We ran r2SCAN+rVV10 on InTeI (P21/c) (at 300 K) and found that its κL,a is 0.40 W/m·K, its κL,b is 0.80 W/m·K and its c-axis lattice thermal conductivity is 0.84 W/m·K.
When triclinic CaFeV(P2O7)2 (P1, no. 1) is calculated with r2SCAN+U and HSE06, the max. longitudinal piezo coefficient e is 1.05 C m⁻², the highest longitudinal piezoelectric charge constant d is 10.9 pC/N, the largest shear piezoelectric strain coefficient is 14.4 pC/N, the absolute hydrostatic piezoelectric constant dh is 9.0 pC/N, the largest longitudinal piezoelectric voltage constant is 117 mV m/N and the maximum k_t² is 10.8 %.